Calculated properties

r2SCAN+rVV10 predicts that CaS4Sn3 (space group Pm) has an electron effective mass of 0.23 m0.